Experimentally, La2Se3 (I-43d) has a formation enthalpy of -933.5 kJ/mol. lanthanum selenide (La2Se3) (No. 15) was studied in PET-MAD-S 1.6 (machine-learned potential), where its E_form equals -2.25 eV per atom. Y5In intermetallic (No. 123) was studied in vdW-DF2, where its E_form equals -0.12 eV per atom. Ti3Mn3Ir2RhSn3 (No. 44) was studied in r2SCAN+rVV10, where its E_form equals -0.44 eV per atom. Within WC, ordered Mg0.2Hg0.8S0.2Te0.8 (No. 44) (remark: doubtful: it includes the strain energy of another functional's geometry) is found to have an E_form of -0.29 eV per atom. Cd2OS (No. 122) was studied in hybrid DFT (HSE06), where its E_form equals -0.87 eV per atom. CdInGaSe2Te2 (C2) was studied in PET-MAD-S 1.6 (machine-learned potential), where its E_form equals -0.62 eV per atom. strontium palladium platinum arsenide (Sr4Pd3PtAs4) (No. 5) was studied in rSCAN (remark: doubtful: it includes the strain energy of another functional's geometry), where its E_form equals -1.09 eV per atom. Within hybrid DFT (HSE06), Hf2WPt intermetallic (No. 225) (remark: doubtful: it includes the strain energy of another functional's geometry) is found to have an E_form of -0.51 eV per atom. iron lead silicide (Fe3PbSi2) (No. 187) was studied in AM05 (remark: doubtful: it includes the strain energy of another functional's geometry), where its E_form equals 0.07 eV per atom. Within r2SCAN+D3(BJ), ScPS4 (No. 2) is found to have an E_form of -1.18 eV per atom. Within DFT (r2SCAN), CaSb2ZrO6 (No. 146) (remark: doubtful) is found to have an E_form of -2.42 eV per atom. barium iridium oxide (BaIr2O6) (No. 162) was studied in DFT (r2SCAN), where its E_form equals -1.41 eV per atom. Within DFT-PBEsol, palladium silver boride (Pd6Ag2B) (No. 225) is found to have an E_form of -0.18 eV per atom. Within PET-OMat-S (machine-learned potential), calcium gold antimonide (CaAuSb) (No. 186) is found to have an E_form of -0.82 eV per atom. Sc3Ir2Zn intermetallic (No. 123) was studied in DFT-PBEsol, where its E_form equals -0.82 eV per atom. Within PET-OMat-S+D3(BJ) (machine-learned potential), cadmium mercury zinc selenide (CdHg2Zn3Se6) (No. 25) is found to have an E_form of -0.45 eV per atom.